Computed values

P213 CoSi (110) grown on P3121 Te (10-10) / r²SCAN+rVV10 (remark: this method failed a lab check: work of separation) / W_sep: 1.19 J m-2
BaTiO3–PbTiO3 heterointerface on a (001) BaTiO3 substrate / a dielectric-dependent hybrid with spin–orbit coupling (remark: this method failed a lab check: barrier for electrons) / CBM of PbTiO3 relative to BaTiO3: 0.0783 eV
GaAs–Al0.0625Ga0.9375As0.875Sb0.125 heterointerface on a (110) GaAs substrate / HSE06 with spin–orbit coupling / CBM of Al0.0625Ga0.9375As0.875Sb0.125 relative to GaAs: 0.0551 eV / VBM of GaAs relative to Al0.0625Ga0.9375As0.875Sb0.125: -0.192 eV / calculated energy gap of GaAs: 1.30 eV / calculated energy gap of Al0.0625Ga0.9375As0.875Sb0.125: 1.17 eV
P42/mnm MoO2 (001) grown on P21/c La2SiO5 (10-1) / r²SCAN+rVV10 / minimum distance across the interface d_min: 2.10 Å / interfacial dipole shift: 0.537 eV
P63/mmc BaNiO3 (10-10) grown on P63/mmc MoSe2 (0001) / r²SCAN+rVV10 / W_sep: 0.356 J m-2 / minimum distance across the interface d_min: 3.38 Å / interfacial dipole shift: -0.473 eV
In0.5625Ga0.4375As–In0.75Al0.25As0.75Sb0.25 heterointerface on a (001) In0.625Al0.375As substrate / HSE06 with spin–orbit coupling / CBM of In0.75Al0.25As0.75Sb0.25 relative to In0.5625Ga0.4375As: 0.261 eV / VBM of In0.5625Ga0.4375As relative to In0.75Al0.25As0.75Sb0.25: -0.224 eV / calculated energy gap of In0.5625Ga0.4375As: 0.540 eV / calculated energy gap of In0.75Al0.25As0.75Sb0.25: 0.577 eV
Fddd TiGe2 (010) grown on P-3m1 CaI2 (0001) / r²SCAN+rVV10 (remark: this method failed a lab check: work of separation) / W_sep: 0.199 J m-2
Fm-3m Ac(100) on F-43m InAs(100) / r²SCAN+rVV10 / minimum distance across the interface d_min: 3.06 Å
P4/nmm SnO (001)/P42/nmc HfO2 (100) / r²SCAN+rVV10 with HSE06 band edges / VBM of SnO relative to HfO2: 2.73 eV / CBM of SnO relative to HfO2: -3.34 eV
InOCl on PdS2 / HSE06 with r²SCAN's spin-orbit shift / calculated energy gap of PdS2: 2.21 eV / calculated energy gap of InOCl: 4.25 eV
Al(111) on YF3(010) (β-YF3 structure) / r²SCAN+rVV10 / interfacial separation: 2.12 Å
P63/mmc Ru (0001) grown on P4/nmm BaHBr (001) / r²SCAN+rVV10 / minimum distance across the interface d_min: 2.63 Å / interfacial dipole shift: 1.03 eV